First-principles data

compound & system & method & intrinsic atomic orbital (IAO) charge of the Pd atom [e] & mean intrinsic atomic orbital charge per ethylenediamine ligand [e] & partial charge on the most positive H atom from intrinsic atomic orbital analysis [e] \\
\hline
[Pd(C₂H₈N₂)₂]²⁺(aq) & square planar, singlet, ligand bound by 4 amine N; ligand, in any protonation state: ethylenediamine & ωB97M-V/SMD//B3LYP-D4 with no outer waters & 0.83 & 0.58 & 0.348 \\